HSE06 gives the (0001) surface of Co2Sn3 (P63/mmc) (6.3 Å film) (remark: doubtful: the k-mesh, or the interpolation on it, may be too coarse) a work function of 4.16 eV.